With r2SCAN+rVV10, we obtain for melt-quenched amorphous Si0.298C0.631N0.071:H (16 at.% H, ρ = 2.309 g/cm³) (remark: a learned potential made the glass) a Young's modulus of elasticity of 180.801 GPa, an average coordination number of 3.485, an average bond distance of 1.743 Å, a ΔE_f of 0.206 eV atom⁻¹ and a P of -1.745 GPa. With r2SCAN+rVV10, we obtain for amorphous Ge42Se58 (remark: a learned potential made the glass; this method failed its lab check; its conductivities tend to be low) a κ_AF at room temperature of 0.175 W/(m K) and a thermal diffusivity κ/(ρc) at room temperature of 0.125 mm²/s. Calculations on melt-quenched amorphous Sn–Ge–Se (5 at.% Sn, 19 at.% Ge and 76 at.% Se) with r2SCAN+rVV10 (remark: a learned potential made the glass; this method failed its lab check; its conductivities tend to be low) yield a thermal conductivity at 100 K from Allen-Feldman theory of 0.122 W/(m K), a thermal conductivity at 150 K from Allen-Feldman theory of 0.129 W/(m K), a thermal conductivity at 200 K from Allen-Feldman theory of 0.132 W/(m K), a thermal conductivity at 250 K from Allen-Feldman theory of 0.134 W/(m K), a thermal conductivity at 400 K from Allen-Feldman theory of 0.136 W/(m K) and a thermal conductivity at 500 K from Allen-Feldman theory of 0.136 W/(m K). With r2SCAN+rVV10, we obtain for melt-quenched amorphous SiN (atomic ratio Si:N = 81:19, ρ = 2.513 g/cm³) (remark: a learned potential made the glass; this method failed its lab check; its conductivities tend to be low) a thermal conductivity at 100 K from Allen-Feldman theory of 0.442 W/(m K), a thermal conductivity at 150 K from Allen-Feldman theory of 0.604 W/(m K), a thermal conductivity at 200 K from Allen-Feldman theory of 0.701 W/(m K), a thermal conductivity at 250 K from Allen-Feldman theory of 0.760 W/(m K), a thermal conductivity at 400 K from Allen-Feldman theory of 0.839 W/(m K) and a thermal conductivity at 500 K from Allen-Feldman theory of 0.861 W/(m K). Calculations on amorphous Si85Mg15 oxynitride with 24% N with a learned potential yield a volumetric mass density of 2.534 g/cc, an atom density of 76.134 atoms/nm³ and a mean cationic coordination number of 4.093. Calculations on melt-quenched amorphous zirconium strontium oxide (Sr/(Zr+Sr) = 0.39) with r2SCAN+rVV10 (remark: a learned potential made the glass; this method failed its lab check; its conductivities tend to be low) yield a thermal conductivity at 600 K from Allen-Feldman theory of 0.890 W/(m K). Calculations on melt-quenched amorphous zinc tin indium gallium oxide (Sn/(Zn+Sn+In+Ga) = 0.3, In/(Zn+Sn+In+Ga) = 0.29, Ga/(Zn+Sn+In+Ga) = 0.1) with r2SCAN+rVV10 (remark: a learned potential made the glass) yield a mean Born effective charge of gallium of 3.02 e, a mean Born effective charge of indium of 3.29 e, a mean Born effective charge of oxygen of -2.09 e, a mean Born effective charge of tin of 3.97 e and a mean Born effective charge of zinc of 2.19 e. With r2SCAN meta-GGA, we obtain for amorphous Ti69N31 (remark: a learned potential made the glass; some cells are partly ordered; this method failed its lab check) a total thermal conductivity κ_tot at 100 K of 1.61 W/(m K), a total thermal conductivity κ_tot at 150 K of 2.31 W/(m K), a total thermal conductivity κ_tot at 200 K of 2.94 W/(m K), a total thermal conductivity κ_tot at 250 K of 3.54 W/(m K), a total thermal conductivity κ_tot at 400 K of 5.28 W/(m K) and a total thermal conductivity κ_tot at 500 K of 6.44 W/(m K).